Computed values

1. Mn2PdIn in F-43m: SevenNet-l3i5 (machine-learned potential) B0 109 GPa
2. AgK2AsSeS3 in Cm, monoclinic: r2SCAN meta-GGA (remark: doubtful) harmonic mean of the directional hole effective masses 1.671 m0
3. Ta6HfP4 in P-6m2, hexagonal: vdW-DF3-opt1 mean atomic volume 16.0 Å3/atom
4. Cu2LuAs2 in P-3m1, trigonal: r2SCAN meta-GGA formation energy -0.68 eV per atom
5. SrRb2F2I2 in I4/mmm, tetragonal: GGA-PBEsol minimum optical phonon frequency ω_min at the Γ point (imaginary modes negative) 22.18 cm⁻¹
6. Ag2SnSbSe4 in P2/m: PET-OMat-S (machine-learned potential) (remark: without LO-TO splitting) highest-frequency Γ mode without LO–TO splitting 162 cm⁻¹
7. LiAlSe2 in I-42d, -2.4% uniaxial strain along [100]: HSE06 hybrid DFT electron effective mass 0.37 m0
8. Hg3Mg4Se3Te4 in R3m, rhombohedral, on the lattice of Cd4Hg3Se3Te4: r2SCAN meta-GGA average nearest-neighbor distance 2.741 Å, ⟨dNN⟩ (Mg site, 4-fold coordination) 2.740 Å